First-principles data

PET-MAD-S 1.6 (machine-learned potential) predicts that AlHf4AsN2 in P-6m2 has a G_VRH of 114.7 GPa, a Hill Young's modulus E_H of 276.1 GPa, a single-crystal elastic constant C11 of 277.9 GPa, a single-crystal elastic constant C12 of 62.48 GPa, a single-crystal elastic constant C13 of 107.7 GPa and a single-crystal elastic constant C33 of 290.6 GPa.

WC gives BaSrPt in I4mm (on the lattice of BaSrCu) (remark: doubtful) a Fermi velocity averaged over the Fermi surface of 2.848 10⁵ m/s.

PET-OMAD-S (machine-learned potential) gives HfSi5Mo2Ru4 in I4/mmm a G_VRH of 93.06 GPa, a Hill Young's modulus E_H of 246.9 GPa, a single-crystal elastic constant C11 of 349.7 GPa, a single-crystal elastic constant C12 of 187.2 GPa, a single-crystal elastic constant C13 of 177.9 GPa and a single-crystal elastic constant C33 of 353.6 GPa.

rev-vdW-DF2 predicts that IrTa3Zr2 in R-3m (remark: doubtful: it includes the strain energy of another functional's geometry) has a formation energy from the elements of -0.38 eV/atom.